Simulation summary

α-cristobalite SiO2(101) with 4.9 Si-H per nm², etch step (*O)3SiH + H2O(g) → (*O)3Si(OH) + H2(g) (H2O replacing H), in-plane cell area of 1.63 nm² | HSE06-D3(BJ)//r²SCAN+rVV10 with a CCSD(T) cluster correction (remark: r2SCAN+rVV10 missed its lab check on barriers) | Ea (from the adsorbed state) 1.81 eV | energy of the transition state with respect to the infinitely separated reactants 1.63 eV | reverse barrier height measured from the adsorbed product state 2.72 eV | maximum energy increase from any state to any later state along the reaction path, counting desorption 1.81 eV
clean Si(001)-2x1 with its in-plane lattice constant changed by +3.0%, reaction SiHCl3(g) → SiHCl2* + Cl* (dissociative adsorption; the two halves go to the two atoms of one dimer) at whichever two nearby dimer atoms give the lowest path (bare Si and bare Si), surface supercell of 2.51 nm² | r²SCAN+rVV10 (remark: this method missed its lab check on barriers; a barrierless path may exist) | Ea from the adsorbed state 0.13 eV | ETS − E(separated reactants) -0.26 eV | reverse activation barrier Ea(rev) 2.23 eV | overall kinetic barrier (largest cumulative energy climb between any state and a later one) 0.13 eV